Calculations on a surface Hf atom (bonded to 3 O and 4 F, and to N of the adsorbate; 2.7 Å below the adsorbate-free surface's top heavy atom) beside intact adsorbed N2 on am-HfO₂ with a surface F concentration of 6.7 at./nm² (adsorbate coverage of 0.84 per nm²) with r2SCAN on r2SCAN+rVV10 geometries (remark: one small patch, and a learned potential made the glass; the surface is metastable, as it has a lower form) yield a ground-state q_Bader(Hf) of 2.70 e and a final-state Bader charge of Hf, including the core-hole charge of 2.87 e.